First-principles data

Within DFT-PBEsol, rhombohedral LaYPS (11-20) (R3m, rhombohedral) (6.1 Å thick film) is found to have a work function φ of 3.09 eV. Within hybrid DFT (HSE06), the (100) surface of YNbN2 (Pnma) (11.2 Å film) (remark: doubtful: this k-mesh is coarse for a metal) is found to have a work function φ of 3.87 eV. cubic Ta2MoFe (110) (Fm-3m, cubic) (4.4 Å thick film) was studied in DFT (r2SCAN), where its work function φ equals 4.42 eV. Within DFT-PBEsol, rhombohedral Hf2Ta2C3 (11-20) (R3m, rhombohedral) (8.0 Å thick film) is found to have a work function φ of 3.54 eV.